Calculated properties

crystal; space group; system; theory; remark; surface energy [J/m2]
MgZr₃Rh₄ (11-20); No. 166; t_film = 9.1 Å; HSE03; doubtful: it includes the strain energy of another functional's geometry; 1.51